Simulation summary

formula & symmetry & system & functional & remark & result & lab value \\
\hline
Al$_{2}$Ga$_{2}$Ni$_{7}$ & #187 & -3% (0001) biaxial strain & DFT-PBE & - & electronic density of states near the Fermi level (within about 0.4 eV) 0.572 states/eV per atom; E(ε) − E(0) 27.65 meV/atom; mean in-plane normal stress in the tension-positive convention -12.32 GPa & - \\
BiIO$_{2}$Sr & #63 & uniaxially strained by -0.5% along [100] & DFT (r2SCAN) & - & theoretical minimum vertical band gap 3.767 eV & - \\
GeTe (germanium monotelluride) & - & two-dimensional crystal, biaxially strained in plane by +0.5% & DFT (r2SCAN) & - & VBM depth below vacuum 4.4 eV & - \\
ordered Hf$_{0.5}$Zr$_{0.5}$Se$_{2}$ & #12 & +1% (100) biaxial strain & r2SCAN+rVV10 & - & E(ε) − E(0) 2.213 meV/atom; mean in-plane normal stress in the tension-positive convention 1.375 GPa & - \\
Co$_{8}$Nb$_{2}$TaTi & #156 & - & DFT (LDA) & - & electronic density of states near the Fermi level (within about 0.4 eV) 1.524 states/eV per atom; spin polarisation near the Fermi level -3.55 %; largest local magnetic moment (spin contribution) 0.335 Bohr magnetons & - \\
tetragonal Tl2201 & - & uniaxially strained by -1% along [001] & DFT-PBEsol & doubtful & longitudinal stress in uniaxial tension (+) or compression (−) -0.947 GPa & - \\
Ba$_{2}$NbO$_{6}$Y & #123 & - & DFT-PBEsol & - & mass density 6.085 g cm⁻³; average distance from each atom to its closest neighbor 2.211 Å; length of lattice vector a 4.229 Å; c lattice constant 8.430 Å; avg. NN distance at the Y site (6 neighbors) 2.177 Å & Ba2NbO6Y (Fm-3m): density 6.11 g/cm³ \\
Sc3Ga2Al3N8 & Pm & - & DFT (LDA) & doubtful: it includes the strain energy of another functional's geometry & formation energy -1.6 eV atom⁻¹ & - \\
AlBP$_{2}$ & #1 & Cm ordered phase & PBE+D3 & - & energy per atom referenced to the P3m1 atomic arrangement -46.63 meV/atom & - \\
Ag$_{2}$Si$_{2}$Sr & #139 & - & DFT (r2SCAN) & without LO-TO splitting & top zone-centre optical mode 409 1/cm & - \\
NaO (disodium peroxide) & #71 & - & DFT-PBEsol & - & m$_{h}$* (harmonic average over directions) 2.834 m_e & - \\
Y2InN3 & C2/m & - & PET-OMat-S (machine-learned potential) & - & transverse sound velocity v$_{t}$ of the polycrystalline aggregate 3.512 km s⁻¹; Debye characteristic temperature from elastic data 480.3 K & - \\
HfO$_{8}$Sn$_{3}$ & #115 & - & HSE06@PBE & - & theoretical minimum vertical band gap 2.987 eV & - \\
Nb$_{4}$P$_{8}$Pt$_{3}$ & #115 & - & DFT-PBEsol & - & electronic density of states near the Fermi level (within about 0.4 eV) 0.464 states/eV per atom & - \\
LiFePO$_{4}$ (lithium ferrophosphate) & #43 & - & PBE+D2 & - & theoretical energy gap 0.2 eV & - \\
BiAs (bismuth arsenide) & #160 & - & PET-OMat-S (machine-learned potential) & - & V/N 29 Å^3/atom & - \\
ordered Hf$_{0.5}$Zr$_{0.5}$N & #59 & +1% (001) biaxial strain & DFT (r2SCAN) & doubtful & electronic density of states near the Fermi level (within about 0.2 eV) 0.266 states/eV per atom & - \\
NbSi$_{4}$Ti$_{3}$ & #47 & -2.4% (001) biaxial strain & DFT-PBEsol & - & maximum distance from Si to its first-shell neighbors 2.887 Å; perpendicular strain ε$_{⊥}$ along the (001) normal 2.450 % & - \\
GeN$_{2}$OSi & #9 & -3% (001) biaxial strain & DFT-PBE & - & m$_{h}$* (harmonic average over directions) 2.442 m_e; mean in-plane normal stress in the tension-positive convention -7.019 GPa & - \\
α-wolfram & - & - & DFT-PBE & - & electronic density of states near the Fermi level (within about 0.2 eV) 0.447 states/eV per atom; mean magnitude of the group velocity on the Fermi surface 7.997 10⁵ m/s; G$_{VRH}$ 149.8 GPa; Young's modulus (Voigt–Reuss–Hill average) 386.1 GPa; elastic stiffness c11 513.5 GPa; elastic stiffness c12 200.8 GPa & shear modulus 150 GPa, Young's modulus 390 GPa, C11 523 GPa (bcc, single crystal, 298 K), C12 198 GPa (bcc, single crystal, 298 K) \\
Co$_{2}$PtSi$_{6}$ & #164 & - & MACE-MPA-0 (machine-learned potential) & - & G$_{VRH}$ 48.85 GPa; Young's modulus (Voigt–Reuss–Hill average) 133.9 GPa; elastic stiffness c11 245.6 GPa; elastic stiffness c12 130.0 GPa; elastic stiffness c13 137.0 GPa; elastic stiffness c33 259.1 GPa & - \\
4H-Au & P63/mmc & - & DFT-PBEsol & without LO-TO splitting & top zone-centre optical mode 148 1/cm & - \\
GaLuO3 & R3c & - & DFT-PBEsol & - & mass density 8.676 g cm⁻³; average distance from each atom to its closest neighbor 1.991 Å; length of lattice vector a 5.341 Å; c lattice constant 13.61 Å; avg. NN distance at the Lu site (6 neighbors) 2.240 Å & GaLuO3 (phase not stated): density 8.8 g/cm³ \\
ordered Cd$_{2}$MnSe$_{1.5}$Te$_{1.5}$ & #6 & - & DFT-PBE & - & formation energy -0.4 eV atom⁻¹ & - \\